{"formula": "Zn2ZrS4", "sg": "R-3m", "xc": "r2SCAN+rVV10", "volumetric mass density [g/cm3]": 3.86, "signed distance to the hull of all other phases (positive above) [meV per atom]": 114, "E_coh [eV/atom]": 4.31}
{"formula": "orthorhombic calcium magnesium oxide (Ca2MgO3)", "sg": "Pmn21", "xc": "r²SCAN", "volume per atom [Å3/atom]": 13.1}
{"formula": "h-MnScO3", "case": "double counting: following, bands: pbesol, kelvin: 600", "xc": "PBEsol+DMFT at 600 K, paramagnetic", "paramagnetic DFT+DMFT gap [eV]": 1.6, "largest long-lived local moment of the paramagnet along a single axis from dynamical mean-field theory [μB]": 3.88, "largest DMFT instantaneous on-site magnetic moment (z component) [μB]": 3.96}
{"formula": "cubic Al1 As1 Si1 Te1", "sg": "F-43m", "xc": "HSE06", "theoretical band gap [eV]": 2.38}
{"formula": "monoclinic gadolinium zinc oxide (GdZn3O4)", "sg": "P21/m", "xc": "r²SCAN", "volumetric mass density [g/cm3]": 6.73, "signed distance to the hull of all other phases (positive above) [meV per atom]": 81, "E_coh [eV/atom]": 4.58, "density of states at the Fermi energy [per eV per atom]": 0.02}
{"formula": "orthorhombic yttrium titanium antimonide (YTi3Sb4)", "sg": "Fmmm", "xc": "r2SCAN+rVV10", "theoretical band gap [eV]": 0.00}
{"formula": "trigonal Sb2 Se11 W4", "sg": "P312", "xc": "optB86b-vdW", "volumetric mass density [g/cm3]": 7.86, "signed distance to the hull of all other phases (positive above) [meV per atom]": 19}
{"formula": "monoclinic strontium rhodium oxide (Sr2RhO5)", "sg": "P21/c", "case": "(001)-oriented surface", "xc": "r²SCAN", "remark": "may be polar", "surface energy per unit area [J m-2]": 0.70}
{"formula": "triclinic Cu-Bi compound CuBi3", "sg": "P-1", "xc": "r2SCAN+rVV10", "E_form [eV/atom]": 0.02}
{"formula": "tetragonal potassium lithium magnesium telluride (KLiMgTe2)", "sg": "I-4m2", "xc": "r2SCAN+rVV10", "bulk modulus K [GPa]": 22}
{"formula": "Fe2Ti8O19", "sg": "Amm2", "xc": "r2SCAN+U", "net spin moment [μB/atom]": 0.00}
{"formula": "MnAs", "sg": "P63/mmc", "expt.": "MnAs (phase not stated): density 6.18 g/cm³ (hexagonal)", "xc": "r²SCAN", "volumetric mass density [g/cm3]": 6.04, "signed distance to the hull of all other phases (positive above) [meV per atom]": 36, "E_coh [eV/atom]": 3.46, "density of states at the Fermi energy [per eV per atom]": 0.33}